{"formula": "BiVSe4", "sg": "Cm", "case": "at 1 GPa", "xc": "PBE+D3(BJ)", "maximum first-shell bond length around bismuth [Å]": 2.923, "ΔV/V_0 [%]": -2.130}
{"formula": "BiVS4 (bismuth vanadium sulfide)", "sg": "P2/m", "case": "under uniaxial strain of -0.75% in the [010] direction", "xc": "PBE+D3(BJ)", "maximum first-shell bond length around bismuth [Å]": 2.720, "mean lateral strain ε_lat [%]": 0.177}
{"formula": "Bi1 S3 Sb1", "sg": "C2", "case": "+1.2% biaxial strain parallel to (100)", "xc": "PBE", "maximum first-shell bond length around bismuth [Å]": 2.642, "out-of-plane strain normal to (100) [%]": -0.733}
{"formula": "Ba-In-Bi compound Ba2InBi", "sg": "Amm2", "xc": "PBE", "maximum first-shell bond length around bismuth [Å]": 3.175}
{"formula": "K-Ag-Bi compound K2AgBi", "sg": "Cmcm", "case": "under uniaxial strain of -0.75% in the [100] direction", "xc": "PBE", "maximum first-shell bond length around bismuth [Å]": 2.821, "mean lateral strain ε_lat [%]": 0.105}
{"formula": "KBiHf2O6", "sg": "Amm2", "case": "+1.6% biaxial strain in the (001) plane", "xc": "PBE", "maximum first-shell bond length around bismuth [Å]": 2.480, "out-of-plane strain normal to (001) [%]": -1.298}
{"formula": "Bi2 Ga1 Sb1 Te6", "sg": "Cm", "case": "+0.5% biaxial strain parallel to (100)", "xc": "rev-vdW-DF2", "maximum first-shell bond length around bismuth [Å]": 3.299, "out-of-plane strain normal to (100) [%]": -0.595}
{"formula": "Li-Al-Bi compound Li3Al2Bi2", "sg": "C2/m", "case": "-0.8% biaxial strain parallel to (100)", "xc": "PBEsol", "maximum first-shell bond length around bismuth [Å]": 2.972, "out-of-plane strain normal to (100) [%]": 0.676}
{"formula": "Bi2 I3 P3 Sb2", "sg": "Cm", "case": "+1% biaxial strain parallel to (001)", "xc": "PBE+D3(BJ)", "maximum first-shell bond length around bismuth [Å]": 2.679, "out-of-plane strain normal to (001) [%]": -1.347}
{"formula": "Bi2 Cl8 Hg3 S2", "sg": "C2/m", "case": "-3% biaxial strain parallel to (001)", "xc": "r2SCAN+D3(BJ)", "maximum first-shell bond length around bismuth [Å]": 3.055, "out-of-plane strain normal to (001) [%]": 3.324}
{"formula": "BiSbO4", "sg": "Cmmm", "xc": "PBEsol", "maximum first-shell bond length around bismuth [Å]": 2.389}
{"formula": "Bi2 Sb2 Se3 Te3", "sg": "Cm", "case": "+3% biaxial strain parallel to (001)", "xc": "PBE+D3(BJ)", "maximum first-shell bond length around bismuth [Å]": 3.218, "out-of-plane strain normal to (001) [%]": -2.556}
{"formula": "demicheleite-(Cl) (BiSCl)", "case": "under uniaxial strain of -3% in the [010] direction", "xc": "PBE+D3(BJ)", "maximum first-shell bond length around bismuth [Å]": 2.922, "mean lateral strain ε_lat [%]": 1.066}
{"formula": "mullite-type Bi2Al4O9", "case": "under uniaxial strain of -1% in the [010] direction", "xc": "PBE", "maximum first-shell bond length around bismuth [Å]": 2.397, "mean lateral strain ε_lat [%]": 0.291}